First-principles data

We ran HSE06 on the (311) twin boundary in β-Ga2O3 (remark: not checked against measurements; a lower structure may exist; the cut leaves faces that lie above the crystal's plain ones) and found that its work of separation is 1.66 J/m2.
When the Ti-terminated C49 TiSi2(010) / 8 F atoms per nm² / Si2-terminated C49 TiSi2(010) junction (listed from the bottom up, close-packed rows parallel) is calculated with r2SCAN (remark: this method missed its lab check; an idealized interface; the parted faces rebuild), the work of separation along the weakest cleavage plane is 0.96 J/m2.
We ran r2SCAN on the Σ11(441)/(-2-25)[1-10] asymmetric tilt GB in fcc Ag (remark: not checked against measurements; a lower structure may exist; the work of separation may be too high; may not be converged; may depend on the cell's size) and found that its work of separation is 1.73 J/m2.
When Σ3 (331)/(5 5 11)[1-10] asymmetric tilt grain boundary in fcc Al is calculated with RPBE (remark: not checked against measurements), the work of separation is 1.58 J/m2.
We ran RPBE on the Σ5 (210)[001] symmetric tilt grain boundary in bcc Nb (remark: not checked against measurements) and found that its work of separation is 3.04 J/m2.
When the (112)/[1-10] symmetric tilt GB of rutile SnO<sub>2</sub> is calculated with r2SCAN (remark: not checked against measurements), the work of separation is 3.08 J/m2.
When the (110) bcc W/(111) fcc Cu junction incorporating 7 interfacial Cl atoms per nm² of contact area (listed from the bottom up, matched at 14:18 surface cells, strained by up to 1.3%, each crystal's close-packed rows turned from the last one's by 6°) is calculated with PBEsol (remark: the same calculation in r2SCAN missed its lab check; an idealized interface; the parted faces rebuild), the work of separation along the weakest cleavage plane is 1.18 J/m2.
We ran r2SCAN on the interface between two Si-terminated fluorite CoSi<sub>2</sub>(111) slabs with 3.3 interfacial F atoms per nm² (listed from the bottom up, close-packed rows parallel, the two leads aligned) (remark: this method missed its lab check; an idealized interface) and found that its work of separation along the weakest cleavage plane is 2.19 J/m2.